Al2PAs in R3m, neutral Al vacancy (next to 4 P), 32-atom cell, from the pure elements
functional: DFT-PBE
remark: doubtful: the cell, or its vacuum, may be too small for this result
formation enthalpy: 3.89 eV

WSTe in P63mc, sheet, 3 layers
functional: DFT-PBE
theoretical band-gap energy: 0.00 eV

Cd3SeTe2 in #156
functional: DFT-HSE06
theoretical band-gap energy: 1.29 eV

MnCoSi in Pnma, (010) surface, 5.3 Å film
functional: DFT (LDA)
mean nearest-neighbor separation: 2.269 angstrom
separation of the film's two opposite outermost atomic planes: 3.828 angstrom
minimum atomic pair distance r_min: 2.178 angstrom

TaSnS4 in #10, nanosheet, 2 monolayers
functional: DFT (LDA)
workfunction: 5.81 eV

HfZrTi2N2 in #65
functional: DFT-PBEsol
cell length a: 6.951 angstrom
cell parameter along the b axis: 7.543 angstrom
lattice constant c: 6.271 angstrom
density ρ: 7.948 g/cm³
mean nearest-neighbor separation: 2.126 angstrom
minimum atomic pair distance r_min: 2.083 angstrom

Ti2TaNbRu4 in #123, neutral Ru_Ti center (site 2 of 2), supercell size: 32 atoms
functional: DFT-PBEsol
electronic density of states near the Fermi level (within about 0.4 eV): 0.725 states/eV per atom

zinc-blende ZnSe in F-43m
functional: B3PW91
theoretical band-gap energy: 2.43 eV
experiment: band gap = 2.82 eV (zincblende, direct)